Computed values

* zinc-blende GaAs [F-43m], B on Ga's site next to a vacancy of As, charge 0, spin 1/2, about Cs symmetry: r2SCAN on HSE06 geometries (remark: this charge is never the stable one) total spin population on the As atoms 0.12 electrons, total spin population on the B atoms 0.61 electrons, total spin population on the Ga atoms 0.27 electrons
* α-quartz SiO2 [P3221], As on Si's site next to Ga on Si's site, charge +1, spin 1/2, about C1 symmetry: PBEsol on HSE06 geometries (remark: HSE06, which gave the structure, may spread the hole too far) total spin population on the As atoms 0.00 electrons, total spin population on the Ga atoms -0.01 electrons, total spin population on the O atoms 1.02 electrons, total spin population on the Si atoms -0.01 electrons
* wurtzite GaN [P63mc], As on N's site next to interstitial F, charge 0, spin 1/2, about Cs symmetry: PBEsol on HSE06 geometries (remark: this charge is never the stable one) total spin population on the As atoms 0.33 electrons, total spin population on the F atoms 0.12 electrons, total spin population on the Ga atoms 0.20 electrons, total spin population on the N atoms 0.34 electrons
* rutile GeO2, As–N defect pair (AsGe–NO), charge state +1, total spin 1/2, point group approx. Cs: r2SCAN on HSE06 geometries total spin population on the As atoms -0.01 electrons, total spin population on the Ge atoms -0.02 electrons, total spin population on the N atoms 0.86 electrons, total spin population on the O atoms 0.16 electrons